DFT results

LAK on r2SCAN geometries run on amorphous InGaZnO4, H atom (of a hydroxyl; nearest O at 0.981 and 1.90 Å; its O has In at 2.14 Å (which has 6 O), Zn at 2.21 Å (6 O)) at interstitial H (charge +1; as a hydroxyl; nearest metals Zn at 2.5 Å, Zn at 2.5 Å, In at 2.6 Å, In at 2.8 Å and In at 3.1 Å) (remark: such values missed their lab check, which had only other elements; a learned potential made the glass; includes a lasting rearrangement of the glass) finished: ²H NMR quadrupolar coupling parameter C_Q = 0.245 MHz, asymmetry parameter of the nuclear quadrupole interaction = 0.09